When w-BN [P63mc] is calculated with GGA-PBE (remark: doubtful: it includes the strain energy of another functional's geometry), the total energy with respect to the Fmm2 structure is 68.39 meV/atom.
We ran r2SCANh on Sr2TiSnO6 [I4/m] and found that its calculated minimum direct band gap is 4.217 eV.